Computed values

## NiAg3 (space group No. 221)
EAM (force field) results
VRH shear modulus G: 40.81 GPa
Hill Young's modulus EH: 109.8 GPa
C11: 148.9 GPa
C12: 103.1 GPa
C44: 60.10 GPa
Poisson's ratio (Voigt–Reuss–Hill average): 0.345

## SnPt2S6 (space group No. 162)
SevenNet-l3i5+D3(BJ) (machine-learned potential) results
VRH shear modulus G: 20.51 GPa
Hill Young's modulus EH: 52.85 GPa
C11: 127.2 GPa
C12: 45.80 GPa
C13: 22.18 GPa
C33: 32.97 GPa